Calculated properties

- TaNb4Se2S2 in C2/m: DFT-PBEsol bulk modulus 137 GPa
- Rh4NiZnIn2 in P4/mmm: DFT-r2SCAN lattice constant a 4.370 Å, lattice constant c 6.166 Å
- MgAgCuIn in F-43m, (110) facet, 9.2 Å film: PET-OMat-S (machine-learned potential) (remark: doubtful: the cells may differ in a second way, such as a distortion that only some of them made, so their differences needn't come from the stated change) surface energy 0.7 J/m²
- Y2CI2 in P-3m1, sheet, 2 layers: HSE06+D3 ionization energy 5.6 eV
- W2Ru3Ni in P1: DFT-PBEsol density of states within about 0.4 eV of the Fermi level 1.059 states/eV per atom
- ZrVPt6 in P4/mmm, neutral Zr-site vacancy, 32-atom cell, from the pure elements: r²SCAN+D3(BJ) formation energy 4.8 eV
- Au2GaSn2 in Cmc21, (110) facet, 8.1 Å film: DFT-HSE06 work function 4.3 eV
- TiV6Mo5 in Cmmm: DFT-HSE06 (remark: doubtful: it includes the strain energy of another functional's geometry) formation energy -0.1 eV per atom
- Rb2MgCdF6 in Fm-3m, (110) surface, 6.0 Å film: DFT-HSE06 mean distance to the nearest neighbour 2.113 Å, distance between the film's outermost nuclei 5.769 Å, shortest distance between two atoms 1.878 Å
- cubic PdSe2, Pd-site Ga, 1 in 8: SCAN+rVV10 density of states within about 0.4 eV of the Fermi level 0.544 states/eV per atom
- Zr2TiSn2Se10 in P3m1, Sn-site In (site 1 of 2), 1 in 6: rVV10 substitution energy 0.3 eV
- Ir3Ni, (100) surface slab, about 8 Å thick, with Ru for the outermost Ir: DFT-PBEsol density of states within about 0.2 eV of the Fermi level 1.702 states/eV per atom